At the r²SCAN+rVV10 level, a (11-20) slab of Ac3BiS3 in R3c, no. 161 shows a surface energy of 0.95 J/m2.

At the r2SCAN level, Sm4RhSn4 in C2/m, no. 12 shows a bulk modulus of 76 GPa.

At the r2SCAN level, K3YH6 in P2_1/c, no. 14 shows a shear modulus of 11 GPa and a Young's modulus of 27 GPa.

According to r2SCAN, a (100) slab of ScMoGaGe3 in C2, no. 5 has a work function of 4.22 eV.

According to r2SCAN, RbKW2O6 in Fm-3m has a density of 7.95 g/cm³, an energy above competing phases of 47 meV/atom, a cohesive energy of 5.73 eV/atom and a states at Fermi level of 0.20 per eV per atom.

At the r2SCAN level, Ac3O3(BO3) in Cmc2_1, no. 36 shows a calculated band gap of 2.89 eV.

According to r2SCAN, Ca2Pt in Pnma, no. 62 has a volume of 26.0 Å³/atom.

According to r²SCAN+U ΔSCF, scaled to measurement, YHO in Pnma, no. 62 has an estimated energy of Ce³⁺'s lowest 4f-5d absorption of 2.48 eV.

According to HSE06, As2O5 in P212121 has a calculated band gap of 3.76 eV.

According to r2SCAN, LaSc2O4 in R-3m, no. 166 has a density of 4.71 g/cm³, an energy above competing phases of 135 meV/atom and a states at Fermi level of 0.21 per eV per atom.

At the r2SCAN level, MgAl2Si10O24 in P1 shows a density of 1.84 g/cm³, an energy above competing phases of 90 meV/atom and a cohesive energy of 6.32 eV/atom.

At the LDA level, BeAl2O4 in Fd-3m, no. 227 shows a net magnetic moment of 0.00 μB/atom.

According to r2SCAN, Rb2Ba2Ca3H12 in R-3, no. 148 has a shear modulus of 19 GPa and a Young's modulus of 46 GPa.

At the r²SCAN+rVV10 level, Mg8SbP3N12 in Cm, no. 8 shows a bulk modulus of 150 GPa.

At the r2SCAN level, SrCaBN2Cl in R3m, no. 160 shows a net magnetic moment of 0.00 μB/atom.

According to r2SCAN, Y4N2Te3 in C2/m, no. 12 (elements: metals) has an energy of the cheapest swap of two unlike atoms of 5.47 eV.

At the r²SCAN+rVV10 level, a neutral Se vacancy in Ca3Zn2As2Se2 in R-3m shows a change of the net moment by a vacancy of 0.00 μB.

According to r²SCANh, VFeOsAl in F-43m, no. 216 has a formation energy of -0.39 eV/atom.

According to r2SCAN, Zr15SbO7N17 in P1 has a bulk modulus of 208 GPa.

According to r2SCAN, a (101) slab of Ta2WC3 in Pnma, no. 62 has a surface energy of 2.85 J/m2.

At the HSE06 level, LiZn6Al17Te32 in P2 shows a calculated band gap with spin-orbit coupling of 2.03 eV, a density of 4.70 g/cm³ and an energy above competing phases of 4 meV/atom.

At the HSE06 level, MgAl6SiAs8 in Pmn2_1, no. 31 shows a calculated band gap with spin-orbit coupling of 1.87 eV.

According to r2SCAN, Y7SnN7 in P4/mmm, no. 123 has a formation energy of -1.75 eV/atom.

At the r2SCAN level, Ti3Sn7O20 in Cmmm, no. 65 shows a volume of 11.6 Å³/atom.